Within r2SCAN, an O atom (bonded to 1 In and 2 Ga at 1.81 to 2.06 Å) in InGaZnO4 quenched into the amorphous state at 3 K ps⁻¹ (defect-free, quenched sample 2) (remark: such values missed their lab check; a learned potential made the glass) is found to have a quadrupole coupling C_Q of ¹⁷O of 4.84 MHz and a field-gradient asymmetry η of 0.59.
Within r2SCAN with semicore states, an O atom (bonded to 1 In and 2 Ga at 1.82 to 2.21 Å) in amorphous indium gallium zinc oxide with an atomic ratio of In:Ga:Zn = 2:1:1 (defect-free, quenched sample 1) (remark: such values missed their lab check; a learned potential made the glass) is found to have a quadrupole coupling C_Q of ¹⁷O of 5.11 MHz.